compound, symmetry, system, theory, remark, result
tetragonal PdCoTi4, No. 123, -, DFT-PBEsol, -, density of states within about 0.4 eV of the Fermi level 0.850 states/eV per atom; spin polarisation near the Fermi level -0.24 %; largest spin moment on one atom 0.506 μB
tetragonal Al4Ni2CoTi, No. 123, "neutral aluminum-site vacancy (V_Al), 32-atom cell", DFT-HSE06, -, density of states within about 0.4 eV of the Fermi level 0.320 states/eV per atom
trigonal MoHfAs, No. 157, -, BEEF-vdW, -, density of states within about 0.4 eV of the Fermi level 0.448 states/eV per atom
orthorhombic AlPt4La2Si3, No. 21, "lead at the silicon position (Pb_Si) (4-fold site), 1 in 9", BLYP, -, density of states within about 0.4 eV of the Fermi level 0.526 states/eV per atom
tetragonal Ni2PtRhGe2, No. 99, -, SCAN+rVV10, -, density of states within about 0.4 eV of the Fermi level 0.504 states/eV per atom
hexagonal IrLaGe, No. 194, "neutral interstitial hydrogen atom (H_i), 24-atom cell", DFT-PBEsol, -, density of states within about 0.4 eV of the Fermi level 0.758 states/eV per atom
tetragonal SnGaMg4, No. 123, -, MS-PBEl, -, density of states within about 0.4 eV of the Fermi level 0.337 states/eV per atom
orthorhombic Ni4Pd2PtFe, No. 47, -, DFT-PBEsol, -, density of states within about 0.4 eV of the Fermi level 1.209 states/eV per atom; spin polarisation near the Fermi level -41.73 %; largest spin moment on one atom 3.006 μB
WTi2IrO8, Cmm2, "F substituting for O (site 2 of 4), 12.5% F", BLYP, -, density of states within about 0.4 eV of the Fermi level 0.448 states/eV per atom
CrRh6Pd, P4/mmm, -, DFT-r2SCAN, doubtful, density of states within about 0.4 eV of the Fermi level 1.092 states/eV per atom; spin polarisation near the Fermi level 21.01 %; largest spin moment on one atom 2.766 μB
orthorhombic Pt3RhLa2Si4, No. 21, "strontium at the lanthanum position (Sr_La), 1 in 6", DFT-HSE06, -, density of states within about 0.4 eV of the Fermi level 0.381 states/eV per atom
tetragonal Al4Ga3ZnSr2, No. 115, "gold at the gallium position (Au_Ga) (4-fold site), 1 in 12", r2SCAN+SOC, -, density of states within about 0.4 eV of the Fermi level 0.247 states/eV per atom